Calculated properties

MACE-MPA-0 (machine-learned potential) gives V_Se^0 (site 5 of 5) in Cd6SSe5 [Cm, #8] (24 atoms per supercell, pure elements as reference) a defect formation enthalpy ΔHf of 2.64 eV.
DFT (LDA) gives a neutral N interstitial in Na3In [I4/mmm] (32-atom cell, Na-rich) (remark: doubtful: it includes the strain energy of another functional's geometry) a defect formation enthalpy ΔHf of -0.24 eV.
DFT (r2SCAN) gives Li_i^0 in SnPtSSe3 [P3m1, #156] (24 atoms per supercell, pure elements as reference) (remark: doubtful: it includes the strain energy of another functional's geometry) a defect formation enthalpy ΔHf of -1.22 eV.
MACE-MPA-0+D3(BJ) (machine-learned potential) predicts that a neutral S vacancy (site 4 of 4) in MoSSe [P3m1] (36-atom cell, from the pure elements) has a defect formation enthalpy ΔHf of 3.17 eV.
PBE+D3 predicts that S_i^0 in Cd2SSe [P3m1, #156] (36 atoms per supercell, pure elements as reference) (remark: doubtful: it includes the strain energy of another functional's geometry) has a defect formation enthalpy ΔHf of 1.00 eV.
PET-OMat-S (machine-learned potential) predicts that a neutral Sn-on-Ge antisite in GeSi3C3Sn [P3m1] (32-atom cell, from the pure elements) has a defect formation enthalpy ΔHf of 1.18 eV.
DFT (PBEsol) gives Ni_Co^0 in Ru2CoNiAl4 intermetallic [R-3m, #166] (32 atoms per supercell, pure elements as reference) a defect formation enthalpy ΔHf of -0.16 eV.
PET-OMat-S+D3(BJ) (machine-learned potential) gives a neutral As interstitial in In3Ga3PAs5 [P3m1] (36-atom cell, from the pure elements) a defect formation enthalpy ΔHf of 2.53 eV.
PET-OMat-S (machine-learned potential) predicts that Ga_As^0 (site 3 of 4) in GaB5As6 [Pmm2, #25] (24 atoms per supercell, pure elements as reference) has a defect formation enthalpy ΔHf of 1.98 eV.
PBE+D3(BJ) gives V_S^0 in tungsten disulfide [P63/mmc, #194] (W-rich case, periodic cell with 24 atoms) a defect formation enthalpy ΔHf of 2.04 eV.
vdW-DF-C09 gives V_Ge^0 in GeSi7 [R3, #146] (Si-rich case, periodic cell with 32 atoms) (remark: doubtful: it includes the strain energy of another functional's geometry) a defect formation enthalpy ΔHf of 2.37 eV.
DFT (r2SCAN) gives Xe_i^0 in lithium chloride [Immm, #71] ((110) biaxial strain ε = -2%, 32-atom cell, Li-rich limit) (remark: doubtful: it includes the strain energy of another functional's geometry) a defect formation enthalpy ΔHf of 6.63 eV.
DFT (PBEsol) predicts that N_i^0 in LuThAl6 intermetallic [P-6m2, #187] (24 atoms per supercell, pure elements as reference) has a defect formation enthalpy ΔHf of -0.99 eV.
PET-OMat-S (machine-learned potential) gives V_S^0 in rubidium manganese sulfide Rb2MnS2 [Ibam, #72] (30 atoms per supercell, pure elements as reference) (remark: not the ground state) a defect formation enthalpy ΔHf of 3.93 eV.
DFT (PBEsol) gives V_Ga^0 in magnesium zinc gallium oxide MgZnGa4O8 [F-43m, #216] (28 atoms per supercell, pure elements as reference) a defect formation enthalpy ΔHf of 9.32 eV.
DFT (PBEsol) gives V_As^0 in zinc-blende gallium arsenide [F-43m, #216] (As-rich case, periodic cell with 32 atoms) a defect formation enthalpy ΔHf of 3.31 eV.
DFT (LDA) predicts that V_Li^0 in lithium iron phosphide LiFeP [P4/nmm, #129] (24 atoms per supercell, pure elements as reference) (remark: doubtful: it includes the strain energy of another functional's geometry) has a defect formation enthalpy ΔHf of 1.82 eV.
PBE+D3(BJ) predicts that a neutral Au vacancy (6-fold site) in SrAu5 [P6/mmm] (36-atom cell, Au-rich) (remark: doubtful: it includes the strain energy of another functional's geometry) has a defect formation enthalpy ΔHf of 0.63 eV.
MACE-MPA-0 (machine-learned potential) gives Te_S^0 (site 2 of 3) in a sheet of HfZrS3Te (36 atoms per supercell, pure elements as reference) a defect formation enthalpy ΔHf of 0.99 eV.
PET-OMAD-S (machine-learned potential) predicts that Mo_Ru^0 (site 2 of 2) in WMoRu6 intermetallic [P-6m2, #187] (24 atoms per supercell, pure elements as reference) has a defect formation enthalpy ΔHf of 0.54 eV.
MACE-MPA-0 (machine-learned potential) predicts that Al_i^0 in Al4P2AsSb [P1, #1] (32 atoms per supercell, pure elements as reference) has a defect formation enthalpy ΔHf of 1.77 eV.
DFT (PBE) gives a neutral C vacancy (next to 6 Hf) in Hf3TiC4 [R-3m] (32-atom cell, from the pure elements) (remark: doubtful: it includes the strain energy of another functional's geometry) a defect formation enthalpy ΔHf of 1.44 eV.
MACE-MPA-0 (machine-learned potential) predicts that a neutral Si vacancy in WGeSi [I4mm] (27-atom cell, from the pure elements) has a defect formation enthalpy ΔHf of 1.27 eV.
DFT (PBEsol) gives Cu_i^0 in SnSi5Ge5C [Pm, #6] (24 atoms per supercell, pure elements as reference) a defect formation enthalpy ΔHf of 0.17 eV.
vdW-DF-cx gives a neutral P vacancy (site 3 of 3) in InGa2P3 [P21] (24-atom cell, from the pure elements) (remark: doubtful: it includes the strain energy of another functional's geometry) a defect formation enthalpy ΔHf of 2.94 eV.
SevenNet-0 (machine-learned potential) predicts that V_Rh^0 in corundum-type rhodium(III) oxide (Rh-rich case, periodic cell with 40 atoms) has a defect formation enthalpy ΔHf of 0.86 eV.
DFT (PBE) gives V_Sb^0 (site 3 of 4) in Sb4SeTe5 [P1, #1] (30 atoms per supercell, pure elements as reference) a defect formation enthalpy ΔHf of 1.74 eV.
DFT (PBEsol) predicts that Li_i^0 in barium lead titanium oxide BaPbTi2O6 [I4mm, #107] (30 atoms per supercell, pure elements as reference) has a defect formation enthalpy ΔHf of 0.02 eV.
DFT (LDA) gives V_O^0 (3-fold site) in aluminum indium gallium oxide Al2InGaO6 [R3, #146] (40 atoms per supercell, pure elements as reference) (remark: doubtful: it includes the strain energy of another functional's geometry) a defect formation enthalpy ΔHf of 6.26 eV.
PET-MAD-S 1.6 (machine-learned potential) gives V_Si^0 (14-fold site) in hafnium titanium silicide HfTiSi4 [F222, #22] (36 atoms per supercell, pure elements as reference) a defect formation enthalpy ΔHf of 1.77 eV.
DFT (PBEsol) predicts that a neutral Co vacancy in ScCoTe [P-43m] (24-atom cell, from the pure elements) has a defect formation enthalpy ΔHf of 0.38 eV.
SevenNet-0+D3(BJ) (machine-learned potential) gives a neutral Br vacancy in α-TiNBr [Pmmn] (24-atom cell, from the pure elements) a defect formation enthalpy ΔHf of 2.37 eV.